crystal; system; theory; remark; result
TiCl4 adsorbed on Si-terminated C54-TiSi2(111) precovered with 8.8 CH3 per nm²; 1.36 nm² cell; rev-vdW-DF2; "the surface itself rearranges; an adsorbed state may be short-lived; may include a further rebuilding of the surface"; "net Bader charge on the adsorbate -0.28 e; work function change on adsorption 0.89 eV; highest harmonic wavenumber of the adsorbate 474 cm-1"
HCOO(ads) on Rh(211) (1.7 CH3C5H4/nm² preadsorbed); 1.78 nm² surface supercell; rev-vdW-DF2; the layer has a lower arrangement that the search missed; "net Bader charge on the adsorbate -0.59 e; work function change on adsorption -0.01 eV; highest harmonic wavenumber of the adsorbate 2916 cm-1"
atomic F adsorbed on Si-terminated PtSi(011) (axes b < a < c) precovered with 10.1 Si per nm²; 1.58 nm² cell; rev-vdW-DF2; -; "net Bader charge on the adsorbate -0.86 e; work function change on adsorption 0.22 eV; highest harmonic wavenumber of the adsorbate 611 cm-1"
ZrBr adsorbed on Si-terminated ZrSi2(021) (axes c < a < b); -; rev-vdW-DF2; -; "net Bader charge on the adsorbate 0.78 e; work function change on adsorption (one adsorbate per 0.92 nm²) 0.34 eV; highest harmonic wavenumber of the adsorbate 281 cm-1"
NH2NH on Ru(10-15) with preadsorbed ethylbenzene (1.8 molecules/nm²); 1.69 nm² cell, PhEt: ethylbenzene; rev-vdW-DF2; -; "net Bader charge on the adsorbate -0.35 e; work function change on adsorption -0.28 eV; highest harmonic wavenumber of the adsorbate 3346 cm-1"
AlH(CH3) adsorbed on Al-terminated Al3Ti(110) precovered with 3.6 N(CH3)2 per nm²; 1.4 nm² cell; rev-vdW-DF2; the layer rearranges into a higher form than its reference, and a lower one may exist; "net Bader charge on the adsorbate 0.07 e; work function change on adsorption 0.02 eV; highest harmonic wavenumber of the adsorbate 2986 cm-1"
SiH2Cl2 on fluorinated h-La2O3(0001) (15.0 F/nm²); associative (non-dissociative) adsorption at 0.83 nm⁻²; r2SCAN+rVV10; "one of several forms of this termination; the surface is metastable, as it has a lower form"; "net Bader charge on the adsorbate 0.04 e; vacuum level shift on adsorption -0.32 eV"
SiMe3(NMe2) adsorbed on hydroxylated MgO(111), with 13.1 bridging OH per nm²; associative (non-dissociative) adsorption at 1.09 nm⁻²; r2SCAN+rVV10; -; "net Bader charge on the adsorbate 0.01 e; vacuum level shift on adsorption -0.04 eV"
SiHCl3 on δ-Ni2Si(100) in the b < a < c setting, Ni-terminated, precovered with Si (13.4 nm⁻²); 1.05 nm² surface supercell; rev-vdW-DF2; -; "net Bader charge on the adsorbate -0.06 e; work function change on adsorption 0.10 eV; highest harmonic wavenumber of the adsorbate 2191 cm-1"
BH2/Pt(111) adsorption system; -; rev-vdW-DF2; some starts fell apart, so it may be short-lived; "net Bader charge on the adsorbate 0.36 e; work function change on adsorption (one adsorbate per 1.29 nm²) -0.21 eV; highest harmonic wavenumber of the adsorbate 1795 cm-1"
MoO2Cl2 adsorbate on monoclinic ZrO2(001) bearing 7.5 bridging F per nm² from fluorination; associative (non-dissociative) adsorption at 0.93 nm⁻²; r2SCAN+rVV10; -; "net Bader charge on the adsorbate -0.09 e; vacuum level shift on adsorption 0.40 eV"
O3 on GaN(0001) carrying Cl at a 3:4 ratio to the top Ga atoms; associative (non-dissociative) adsorption at 0.95 nm⁻²; r2SCAN+rVV10; "distant slab atoms move, so it may depend on the cell's size; the slab has an unscreened polarization field; at best metastable, as a reacted form is lower in r2SCAN+rVV10"; "net Bader charge on the adsorbate -0.22 e; vacuum level shift on adsorption 0.01 eV"
Ni(CH3N(CH2)CH2CH2N(CH3)CH3)Cl2 adsorbed on a (100)-oriented, aluminum-terminated NiAl substrate; -; rev-vdW-DF2; -; "net Bader charge on the adsorbate -3.04 e; work function change on adsorption (one adsorbate per 1.49 nm²) -0.85 eV; highest harmonic wavenumber of the adsorbate 3064 cm-1"
N2H4 at the mono-H-terminated Si(110) surface, one H per topmost Si; associative (non-dissociative) adsorption at 0.80 nm⁻²; r2SCAN+rVV10; -; "net Bader charge on the adsorbate 0.01 e; vacuum level shift on adsorption -0.68 eV"
Ru(C2H4)F4 on Al/Ru-terminated RuAl(110); -; rev-vdW-DF2; some starts fell apart, so it may be short-lived; "net Bader charge on the adsorbate -2.22 e; work function change on adsorption (one adsorbate per 1.01 nm²) 0.04 eV; highest harmonic wavenumber of the adsorbate 3138 cm-1"
chlorine atom adsorbed on Al/Ir-terminated IrAl (110) with a prior Cl coverage of 7.8 per nm²; 1.02 nm² surface supercell; rev-vdW-DF2; the layer rearranges into a higher form than its reference, and a lower one may exist; "net Bader charge on the adsorbate -0.77 e; work function change on adsorption 0.57 eV; highest harmonic wavenumber of the adsorbate 305 cm-1"
MoO2Br2 adsorbed on Si-terminated Mo3Si(110) precovered with 7.4 Cl per nm²; 1.35 nm² cell; rev-vdW-DF2; the layer rearranges into a higher form than its reference, and a lower one may exist; "net Bader charge on the adsorbate -0.44 e; work function change on adsorption 0.11 eV; highest harmonic wavenumber of the adsorbate 992 cm-1"
CH3CH(CH3)NC(CH)NCH(CH3)CH3 on Co/Si-terminated CoSi2(110); -; rev-vdW-DF2; -; "net Bader charge on the adsorbate -2.22 e; work function change on adsorption (one adsorbate per 1.62 nm²) -0.87 eV; highest harmonic wavenumber of the adsorbate 3026 cm-1"
O2 adsorbed on fluorinated anatase TiO2(001) with 4.7 terminal F per nm²; associative (non-dissociative) adsorption at 0.78 nm⁻²; r2SCAN+rVV10; the real surface's reconstruction is left out; "net Bader charge on the adsorbate 0.00 e; vacuum level shift on adsorption -0.08 eV; magnitude of the adsorbate's Hirshfeld spin moment 1.97 μB"
AlEt3 adsorbed on bare Al(111); associative (non-dissociative) adsorption at 0.91 nm⁻²; r2SCAN+rVV10; some Bader basins are ill defined; net Bader charge on the adsorbate -0.19 e
SiH2Cl adsorbed on Si-terminated MnP-type RhSi(011) (axes b < a < c) precovered with 4.4 CH2CHCH2 per nm²; 1.58 nm² surface supercell; rev-vdW-DF2; the layer rearranges into a higher form than its reference, and a lower one may exist; "net Bader charge on the adsorbate 0.14 e; work function change on adsorption -0.01 eV; highest harmonic wavenumber of the adsorbate 2175 cm-1"
atomic N adsorbed on Mo(110) precovered with 1.1 PhMe per nm²; 1.75 nm² surface supercell; rev-vdW-DF2; -; "net Bader charge on the adsorbate -1.23 e; work function change on adsorption 0.04 eV; highest harmonic wavenumber of the adsorbate 551 cm-1"
Cu(CF3C(O)CC(CF3)O) adsorbed on Al/Cu-terminated θ-CuAl2(101); -; rev-vdW-DF2; -; "net Bader charge on the adsorbate -2.84 e; work function change on adsorption (one adsorbate per 1.88 nm²) 0.33 eV; highest harmonic wavenumber of the adsorbate 1513 cm-1"
SiH2CH3 adsorbed on Co/Si-terminated CoSi(100) precovered with 1.3 iPr-amd per nm²; 1.56 nm² cell, iPr-amd: N,N'-diisopropylacetamidinate; rev-vdW-DF2; -; "net Bader charge on the adsorbate 0.00 e; work function change on adsorption -0.03 eV; highest harmonic wavenumber of the adsorbate 3016 cm-1"